Computed values

| Compound | Symmetry | Case | Theory | Remark | Result | measured |
|---|---|---|---|---|---|---|
| ordered Hf0.25Ti0.75O2 | Cm, No. 8 | +2% equibiaxial strain in (001) | r2SCAN meta-GGA | - | mean electron mass 0.79 m_e | - |
| ZrAl3-type InPd3 | - | +1.5% [001] uniaxial strain, lateral dimensions fixed | DFT-LDA | doubtful: the average over energy may be far from the value at the Fermi level itself, and can even change the other way | density of states within about 0.2 eV of the Fermi level 0.515 states/eV per atom | - |
| Nb6C5P | P-31m | - | SevenNet-0 (machine-learned potential) | - | volume 12.3 Å³/atom | - |
| MgB2GeO6 | R-3, No. 148 | - | MACE-MPA-0 (machine-learned potential) | - | elastic constant C44 70.29 GPa; Poisson's ratio (Hill average) 0.237; longitudinal speed of sound in a polycrystal 8.630 km/s; transverse speed of sound in a polycrystal 5.066 km/s; elastic Debye temperature 803.3 K | - |
| ordered MgSb0.5As1.5 | Cmc21, No. 36 | - | HSE06 hybrid DFT | - | mean electron mass 0.37 m_e | - |
| RbIBr6 | P-1, No. 2 | - | r2SCAN meta-GGA | - | calculated band gap 2.04 eV | - |
| Al2Ta3Zr | Fmm2, No. 42 | using the ZrTa3Ga2 cell parameters | DFT (PBEsol) | - | calculated band gap 0.00 eV | - |
| K2RbCs3As2 | P3m1, No. 156 | using the Cs3RbK2Sb2 cell parameters | PBEsol+D3(BJ) | - | density of states within about 0.2 eV of the Fermi level 0.914 states/eV per atom | - |
| Sn4CaSe5 | R-3m, No. 166 | [0001], [11-20] shear strain component = +3.6% | r2SCAN meta-GGA | doubtful: the gap is so narrow that the bands may be crossed or inverted | calculated smallest direct gap 0.122 eV | - |
| SnIn3Ni12 | P4/mmm, No. 123 | - | HSE06 hybrid DFT | - | calculated band gap 0.00 eV | - |
| MnCa2I6 | P-31m, No. 162 | P = 2 GPa | rev-vdW-DF2 | - | volume 34.2 Å³/atom | - |
| Al2FeMn4O | P-3m1, No. 164 | - | DFT (PBEsol) | - | energy of formation -0.28 eV/atom | - |
| PdRbCsC2 | P3m1, No. 156 | - | DFT-LDA | - | calculated smallest direct gap 1.657 eV | - |
| Co2Ga2Se5 | P-3m1 | - | DFT-LDA | doubtful | bulk modulus 52 GPa | - |
| GaAlTa6P | P-6, No. 174 | - | HSE06 hybrid DFT | - | energy of formation -0.50 eV/atom | - |
| γ-titanium monoaluminide | P4/mmm, No. 123 | uniaxial strain ∥ [001]: -1% | r2SCAN meta-GGA | - | lattice constant a 2.820 Å; lattice constant c 4.021 Å; density 3.886 g/cm³; mean distance to the nearest neighbour 2.820 Å; shortest distance from Al to its first shell of neighbours 2.820 Å; longest distance from Al to its first shell of neighbours 2.832 Å | TiAl (tetragonal P4/mmm): a = 2.826, c = 4.074 Å (phase in multiphase Dy-doped Ti-Al alloy, XRD Rietveld refinement); unstrained TiAl (γ, tetragonal, P4/mmm): density = 3.84 g/cm³ |
| AuIr2Zr | P4/mmm, No. 123 | uniaxial strain ∥ [001]: -1% | revTPSS | - | density of states within about 0.2 eV of the Fermi level 0.739 states/eV per atom; mean Fermi velocity 3.443 10⁵ m/s | - |
| Mn2CuGa | F-43m | - | r2SCAN meta-GGA | - | density of states within about 0.2 eV of the Fermi level 0.452 states/eV per atom; mean Fermi velocity 4.356 10⁵ m/s; spin polarisation near the Fermi level -14.14 %; largest spin moment on one atom 3.664 μB | - |
| C12H12Br2Cl2CuN2 | P-1, No. 2 | +3% equibiaxial strain in (001) | N12-SX | - | calculated band gap 2.96 eV | - |
| dipotassium trisulfide | Cmc21, No. 36 | uniaxial strain ∥ [100]: +0.8% | DFT (PBEsol) | - | energy relative to the unstrained cell 0.137 meV/atom; uniaxial stress, positive in tension 0.249 GPa | - |
| SnAlLaCa | Amm2, No. 38 | - | AM05 | - | calculated band gap 0.00 eV | - |
| Au4GeSb3 | Pm-3m | - | PET-OMAD-S (machine-learned potential) | - | energy of formation 0.04 eV/atom | - |
| uranium diantimonide | Pa-3, No. 205 | - | PET-OMat-S (machine-learned potential) | - | energy of formation 0.22 eV/atom | USb2 (P4/nmm): formation enthalpy = -176 kJ/mol (298 K) |
| cubic K2SnCl6 | Fm-3m | - | LAK | - | mean electron mass 0.46 m_e | - |
| MnGaCu2Se4 | Aem2, No. 39 | - | CHGNet 0.3.0 (machine-learned potential) | not the ground state | volume 22.6 Å³/atom | - |
| LaIr2Sn2 | I4/mmm | - | SCAN | - | density of states within about 0.2 eV of the Fermi level 0.352 states/eV per atom | - |
| ZnSn2Cd2Se5 | R3m, No. 160 | P = 1.5 GPa | r2SCAN meta-GGA | - | volume 23.2 Å³/atom | - |
| Zn8NbMn3 | P3m1, No. 156 | P = 5 GPa | r2SCAN meta-GGA | - | change in volume -4.462 % | - |
| In2GaAlN4 | P3m1 | - | PET-OMAD-S (machine-learned potential) | - | energy of formation -0.44 eV/atom | - |
| Mn2AgAl3 | P4/mmm | -4.5% uniaxial strain along [001], other dimensions held | PET-OMat-S (machine-learned potential) | - | energy relative to the unstrained cell 12.51 meV/atom; uniaxial stress, positive in tension -6.022 GPa | - |
| Cu2CaGeSe4 | I-42m | - | PET-OMat-S (machine-learned potential) | - | lowest optical phonon at the zone centre (negative if imaginary) 46.85 cm⁻¹ | - |
| Al2AuLiSe4 | I-42m, No. 121 | - | DFT (PBEsol) | - | elastic constant C33 69.98 GPa; elastic constant C44 17.06 GPa; Poisson's ratio (Hill average) 0.355; longitudinal speed of sound in a polycrystal 3.836 km/s; transverse speed of sound in a polycrystal 1.819 km/s; elastic Debye temperature 213.9 K | - |